{"formula": "S at the Σ3 (111)[1-10] symmetric tilt grain boundary in bcc W", "case": "substituting on the most compressed W site, one solute atom per 0.70 nm²", "xc": "r²SCAN", "remark": "this method missed its lab check", "ΔE_seg (bulk W substitutional reference, negative = exothermic segregation) [eV]": -2.45}